Simulation summary

| Formula | Space group | Theory | Remark | E_form [eV atom⁻¹] |
|---|---|---|---|---|
| calcium tin telluride (CaSn2Te3) | Immm | DFT (PBEsol) | - | -0.72 |
| Nb5Cr4Fe | P4/mmm | PET-OMat-S (machine-learned potential) | - | 0.04 |
| lanthanum gold gallium silicide (LaAu2GaSi) | P4/nmm | DFT (PBEsol) | - | -0.75 |
| Li2AgPSe4 | I-42m | r2SCAN meta-GGA | - | -0.66 |
| intermetallic LaPdPt3Al3 | P2/m | WC | doubtful: it includes the strain energy of another functional's geometry | -1.00 |
| intermetallic MoRu4Al3 | I4/mmm | DFT (PBEsol) | - | -0.54 |
| intermetallic Ti4NbRu5 | P4/mmm | MACE-MPA-0 (machine-learned potential) | - | -0.66 |
| Ag3 Au1 Ca2 S8 Si2 | P2 | r2SCAN meta-GGA | - | -0.94 |
| MgGaAlSe2Te2 | C2 | PET-MAD-S 1.6 (machine-learned potential) | - | -0.85 |
| chromium platinum boride (Cr2Pt6B) | Fm-3m | MS-PBEl | doubtful: it includes the strain energy of another functional's geometry | -0.30 |
| Nb1 S1 Se5 Sn2 | Cm | DFT-LDA | doubtful: it includes the strain energy of another functional's geometry | -0.49 |
| Al5 As1 N2 P1 Sb1 | Cm | SevenNet-l3i5 (machine-learned potential) | - | -0.49 |
| Nb2MoWO10 | P-4m2 | DFT-LDA | doubtful: it includes the strain energy of another functional's geometry | -2.62 |
| cobalt tungsten phosphide (CoWP2) | P63/mmc | DFT (PBEsol) | - | -0.62 |
| copper niobium vanadium oxide (Cu2NbVO6) | R3 | HSE06 hybrid DFT | - | -1.89 |
| Cl4 Cs2 I2 Te1 | I4/mmm | PET-OMat-S (machine-learned potential) | - | -1.32 |